crystal, symmetry, method, result
monoclinic Na2NiRh2Se6, "C2/m, no. 12", r2SCAN, average volume of sodium atoms by Bader partitioning 10.0 Å³; average volume of nickel atoms by Bader partitioning 10.6 Å³; average volume of rhodium atoms by Bader partitioning 15.6 Å³; average volume of selenium atoms by Bader partitioning 29.1 Å³
orthorhombic BLaRh3Sn, "Cmcm, no. 63", r2SCAN, average volume of lanthanum atoms by Bader partitioning 22.2 Å³; average volume of rhodium atoms by Bader partitioning 20.5 Å³; average volume of tin atoms by Bader partitioning 20.3 Å³; average volume of boron atoms by Bader partitioning 7.2 Å³
monoclinic As4HfNi3PdTi2, "Pm, no. 6", r2SCAN, average volume of hafnium atoms by Bader partitioning 13.1 Å³; average volume of titanium atoms by Bader partitioning 10.4 Å³; average volume of nickel atoms by Bader partitioning 12.6 Å³; average volume of palladium atoms by Bader partitioning 17.4 Å³; average volume of arsenic atoms by Bader partitioning 20.1 Å³
LaSc2Mg, Immm, r2SCAN, average volume of lanthanum atoms by Bader partitioning 32.4 Å³; average volume of scandium atoms by Bader partitioning 25.6 Å³; average volume of magnesium atoms by Bader partitioning 26.8 Å³
Rb4Ca3H10, I4/mmm, r2SCAN, average volume of rubidium atoms by Bader partitioning 29.7 Å³; average volume of calcium atoms by Bader partitioning 14.4 Å³; average volume of hydrogen atoms by Bader partitioning 16.9 Å³
triclinic Br6K2RbTi, "P1, no. 1", r2SCAN+U+rVV10, average volume of rubidium atoms by Bader partitioning 28.0 Å³; average volume of potassium atoms by Bader partitioning 22.7 Å³; average volume of titanium atoms by Bader partitioning 10.5 Å³; average volume of bromine atoms by Bader partitioning 42.9 Å³
monoclinic Cr2Ni5Rh5, "C2/m, no. 12", r2SCAN, average volume of chromium atoms by Bader partitioning 9.9 Å³; average volume of nickel atoms by Bader partitioning 10.9 Å³; average volume of rhodium atoms by Bader partitioning 14.9 Å³
orthorhombic AgCu2Mg6, "Immm, no. 71", r2SCAN, average volume of magnesium atoms by Bader partitioning 8.4 Å³; average volume of copper atoms by Bader partitioning 36.3 Å³; average volume of silver atoms by Bader partitioning 44.9 Å³